Simulation summary

ThAu2 (space group P6/mmm) by r2SCAN -> shear modulus of elasticity 35 GPa, Young's modulus E 95 GPa
cubic Pb$_6$GeO$_8$ (space group F$\bar{4}$3m) by r²SCAN+rVV10 -> shear modulus of elasticity 20 GPa, Young's modulus E 51 GPa
triclinic Ba$_{24}$HfMo$_7$O$_{48}$ (space group P1) by r2SCAN -> shear modulus of elasticity 37 GPa, Young's modulus E 99 GPa
orthorhombic Rh$_4$ZnAl$_3$ (space group Pmmm) by r2SCAN -> shear modulus of elasticity 114 GPa, Young's modulus E 290 GPa
ZrSnO3 (space group R-3) by r²SCAN+rVV10 -> shear modulus of elasticity 24 GPa, Young's modulus E 60 GPa
rhombohedral Sc$_8$Ti$_9$PtB$_{36}$ (space group R$\bar{3}$m) by r2SCAN -> shear modulus of elasticity 215 GPa, Young's modulus E 490 GPa
orthorhombic FeNiP (space group Pnma) by r2SCAN -> shear modulus of elasticity 78 GPa, Young's modulus E 202 GPa
Ti3B2 (space group P4/mbm) by r2SCAN -> shear modulus of elasticity 137 GPa, Young's modulus E 327 GPa
orthorhombic W$_2$Si (space group Fddd) by PBEsol -> shear modulus of elasticity 156 GPa, Young's modulus E 398 GPa
orthorhombic NdTe$_5$ (space group Pnma) by r²SCAN+D4 -> shear modulus of elasticity 15 GPa, Young's modulus E 38 GPa
Sr4Pt (space group Cmce) by r2SCAN -> shear modulus of elasticity 10 GPa, Young's modulus E 24 GPa
Hf4ZnN2 (space group Cmcm) by r2SCAN -> shear modulus of elasticity 119 GPa, Young's modulus E 297 GPa
tetragonal Ba$_3$In$_2$O$_5$ClF (space group I4mm) by r2SCAN -> shear modulus of elasticity 24 GPa, Young's modulus E 64 GPa
tetragonal La$_5$InSe$_4$ (space group I4/m) by PBEsol -> shear modulus of elasticity 33 GPa, Young's modulus E 85 GPa
D019 GdAl$_3$ by r2SCAN -> shear modulus of elasticity 47 GPa, Young's modulus E 116 GPa
tetragonal YMg$_6$Zr (space group P4/mmm) by r²SCAN+rVV10 -> shear modulus of elasticity 29 GPa, Young's modulus E 72 GPa